DFT results

Crystal	Space group	System	Method	Remark	Result
ordered Li<sub>0.5</sub>Na<sub>0.5</sub>NbSe<sub>3</sub>	Pmm2, orthorhombic	-	vdW-DF3-opt2	-	N(E) within ~0.2 eV of E<sub>F</sub> 0.169 states/eV per atom
MgCdZn3S5	R3m	+2% uniaxial strain along [1-100]	HSE	-	calculated E<sub>gap</sub> 2.83 eV
InCuAsO<sub>4</sub>	I-4, tetragonal	-	GGA-PBEsol	without LO-TO splitting	ω<sub>max</sub>(Γ) 711 cm-1
InGa2Al3As6	P3m1	-	HSE	-	calculated E<sub>gap</sub> 1.36 eV
titanium monoselenide	P-6m2, hexagonal	in the TiS lattice	HSE	-	N(E) within ~0.2 eV of E<sub>F</sub> 0.108 states/eV per atom
lanthanum indate	P6<sub>3</sub>/mmc, hexagonal	uniaxial strain ε = -3% along [11-20]	vdW-DF3-opt1	-	E<sub>strain</sub> 5.988 meV/atom; uniaxial tensile stress (negative in compression) -4.015 GPa
lutetium pyrosilicate	Fd-3m, cubic	-	GGA-PBEsol	without LO-TO splitting	ω<sub>max</sub>(Γ) 789 cm-1
V2Al3Zn3	C222	-	AM05	-	N(E) within ~0.4 eV of E<sub>F</sub> 0.795 states/eV per atom; spin polarization near E<sub>F</sub> -1.47 %; maximum site-projected spin moment 0.325 Bohr magnetons
LuO<sub>2</sub>	P-1, triclinic	-	GGA-PBEsol	without LO-TO splitting	ω<sub>max</sub>(Γ) 963 cm-1
ZrHf<sub>2</sub>NbN<sub>4</sub>	P4/mmm, tetragonal	-	SevenNet-0 (machine-learned potential)	-	average volume per atom 11.7 A^3/atom
HfSe2Cl2	P-1	-	PET-OMAD-S+D3(BJ) (machine-learned potential)	-	average volume per atom 22.9 A^3/atom
SnZr3SSe7	P3m1	-	r²SCAN+rVV10	-	m<sub>h</sub>* (harmonic average over directions) 0.310 mₑ